Computed values

DFT (r2SCAN) gives Ca2PaRu2 [I4/mmm, no. 139] a magnetic moment per atom of 0.00 μB/atom.
HSE06+D3 gives Cs4Na3CaBiTe3 [C2/m, no. 12] a theoretical electronic band gap of 2.00 eV.
r²SCAN+rVV10 gives Mg2SI2 [P-3c1, no. 165] an interlayer sliding barrier of 0.28 meV/Å^2 and an interlayer sliding barrier (at the harder gap if there are two) of 0.28 meV/Å^2.
r²SCAN+U gives SrMg11Ni24O36 [Cmmm, no. 65] a mass per unit volume of 5.75 g/cc.